Computed values

Q: What does PBEsol on r2SCAN geometries give for dissolved Ir in Mo3Si (Pm-3n) (rich limits set by the pure elements or spontaneous vacancies, ignoring other compounds) (remark: the same calculation in r2SCAN missed its lab check; this route is in doubt)?
A: The equilibrium activation energy Q for diffusion via Mo vacancies in the Mo-rich limit, measured from its lowest-energy site is 5.61 eV and the equilibrium E_a for Mo-vacancy-assisted diffusion from the ground-state site, Si-rich is 3.98 eV.

Q: What does PBEsol on r2SCAN geometries give for Nb solute in MoSi₂ (I4/mmm) (chemical-potential range limited by precipitation of the pure elements or by vacancies forming spontaneously, without other compounds as competing phases) (remark: the same calculation in r2SCAN missed its lab check; may not be converged with the cell's size; this route is in doubt)?
A: The equilibrium activation energy Q for diffusion via Mo vacancies in the Mo-rich limit, measured from its lowest-energy site is 10.05 eV and the equilibrium E_a for Mo-vacancy-assisted diffusion from the ground-state site, Si-rich is 8.24 eV.

Task: estimate the RPBE on r2SCAN geometries result for Pt solute in MoN (Pnma) (chemical-potential range limited by precipitation of the pure elements or by vacancies forming spontaneously, without other compounds as competing phases) (remark: the same calculation in r2SCAN missed its lab check; the perfect host can distort, which makes this less sure; this route is in doubt).
Answer: equilibrium activation energy Q for diffusion via Mo vacancies in the Mo-rich limit, measured from its lowest-energy site 2.55 eV and equilibrium E_a for Mo-vacancy-assisted diffusion from the ground-state site, N-rich 2.11 eV

Task: estimate the PBEsol on r2SCAN geometries result for Cd solute in Mo₂C (Pbcn) (chemical-potential range limited by precipitation of the pure elements or by vacancies forming spontaneously, without other compounds as competing phases) (remark: the same calculation in r2SCAN missed its lab check).
Answer: equilibrium activation energy Q for diffusion via Mo vacancies in the Mo-rich limit, measured from its lowest-energy site 5.51 eV and equilibrium E_a for Mo-vacancy-assisted diffusion from the ground-state site, C-rich 5.21 eV

Task: estimate the optB86b-vdW on r2SCAN geometries result for Y solute in MoP (P6̄m2) (chemical-potential range limited by precipitation of the pure elements or by vacancies forming spontaneously, without other compounds as competing phases) (remark: the same calculation in r2SCAN missed its lab check; this route is in doubt).
Answer: equilibrium activation energy Q for diffusion via Mo vacancies in the Mo-rich limit, measured from its lowest-energy site 5.99 eV and equilibrium E_a for Mo-vacancy-assisted diffusion from the ground-state site, P-rich 4.62 eV

Q: What does PBEsol on r2SCAN geometries give for Be solute in MoC (P6̄m2) (chemical-potential range limited by precipitation of the pure elements or by vacancies forming spontaneously, without other compounds as competing phases) (remark: the same calculation in r2SCAN missed its lab check)?
A: The equilibrium activation energy Q for diffusion via Mo vacancies in the Mo-rich limit, measured from its lowest-energy site is 12.34 eV, the equilibrium E_a for C-vacancy-assisted diffusion from the ground-state site, Mo-rich is 5.87 eV, the equilibrium E_a for Mo-vacancy-assisted diffusion from the ground-state site, C-rich is 11.44 eV and the equilibrium activation energy Q for diffusion via C vacancies in the C-rich limit, measured from its lowest-energy site is 6.77 eV.

Task: estimate the RPBE on r2SCAN geometries result for Os solute in Mo₃Al (Pm3̄n) (chemical-potential range limited by precipitation of the pure elements or by vacancies forming spontaneously, without other compounds as competing phases) (remark: the same calculation in r2SCAN missed its lab check; this route is in doubt).
Answer: equilibrium activation energy Q for diffusion via Mo vacancies in the Mo-rich limit, measured from its lowest-energy site 5.96 eV and equilibrium E_a for Mo-vacancy-assisted diffusion from the ground-state site, Al-rich 5.65 eV